First-principles data

BaSe (Pm-3m), (111) surface plane, a half layer of Se termination above Ba, from the bulk band edges by HSE06 => ionisation energy 4.70 eV [experiment: BaSe (cubic, Fm-3m): ionisation energy = 4.7 eV (298 K, photoelectric threshold)]
AgAsO5Zr (C2/c), (110) surface plane, Ag (out of AgAs) termination above O, As (out of AgAs) and O, from the bulk band edges by HSE06 => EA 3.45 eV
FeTaTe3 (P21/m), (100) surface plane, Te termination above Te and Te by r2SCAN+rVV10 => γ_surf 0.17 J/m2
F4FeZn (Cmmm), (010) surface plane, F termination above ZnFeF2 by r2SCAN+U => Δz of surface F (positive away from the slab center) -0.04 Å